DFT results

formula, case, theory, remark, ⁶⁹Ga isotropic hyperfine coupling [MHz], axial hyperfine coupling constant b of ⁶⁹Ga (with A∥ = a + 2b) [MHz]
GaN, "Au interstitial (Au_i), charge +2, spin 1/2, about Cs symmetry, nucleus: Ga with 4 N at 1.88 to 2.22 Å, 1 Au at 2.33 Å and 3 Ga at 2.57 to 2.73 Å, part of the defect, 3.54 Å from the atom with the most spin", r2SCAN on HSE06 geometries, the isotropic part lacks core polarization; in a test radical the isotropic part was over 25% off the all-electron value, -2.02, -1.04
GaAs, "Cr incorporated on the Ga sublattice (CrGa), charge -1, spin 2, about Cs symmetry, nucleus: Ga with 4 As at 2.43 to 2.47 Å, 3.99 Å from the atom with the most spin, mean of 2 alike", r2SCAN on HSE06 geometries, the isotropic part lacks core polarization; in a test radical the isotropic part was over 25% off the all-electron value, 40.6, 0.72